| formula | space group | theory | result |
|---|---|---|---|
| K3Na2IrO6 | C2/m | HSE06 | calculated least direct gap 0.98 eV |
| C6H11Cd2Cl5N2O3 | P-1, #2 | r2SCAN+rVV10 | hole mass (along a) 0.71 m_e |